DFT results

Q: What does LAK on r2SCAN geometries give for a Ga atom (neighbours O at 1.83, 1.87 and 1.89 Å; H at 1.56 Å; nearest metal Ga at 3.01 Å; 1.56 Å from the defect) at an O vacancy with one H 3.9 Å away (charge +1; as H on metal; the missing O was bonded to 3 Ga; the metals nearest to the vacant site are Ga at 1.8 Å, Ga at 2.1 Å, Ga at 2.4 Å, Ga at 2.9 Å and Ga at 3.2 Å) in amorphous Ga-Zn-O with Ga:Zn = 5:1 (remark: such values missed their lab check; a learned potential made the glass; the sign means little, as η is near 1)?
A: The ⁷¹Ga QCC (C_Q) is -22.7 MHz and the electric field gradient asymmetry parameter is 0.94.

Q: What does r²SCAN give for a Ga atom (bonded to 5 O; 3.92 Å from the defect) at an O vacancy (charge +2; the missing O was bonded to 1 In and 2 Ga; nearest metals Ga at 2.0 Å, Ga at 2.3 Å, In at 2.5 Å, Ga at 2.9 Å and Ga at 3.1 Å) in amorphous In-Ga-O with In:Ga = 1:2 (remark: such values missed their lab check; a learned potential made the glass)?
A: The ⁷¹Ga QCC (C_Q) is 23.4 MHz and the electric field gradient asymmetry parameter is 0.29.

Q: What does r²SCAN give for a Ga atom (bonded to 4 O; 2.90 Å from the defect) at interstitial H (charge -1; as H on metal; nearest metals Ga at 1.6 Å, Zn at 2.1 Å, Zn at 2.8 Å, Ga at 2.9 Å and Zn at 3.5 Å) in amorphous Ga-Zn-O with Ga:Zn = 2:1 (remark: such values missed their lab check; a learned potential made the glass; usually not the lowest form at this charge; includes a lasting rearrangement of the glass; the sign means little, as η is near 1)?
A: The ⁷¹Ga QCC (C_Q) is -19.9 MHz and the electric field gradient asymmetry parameter is 0.90.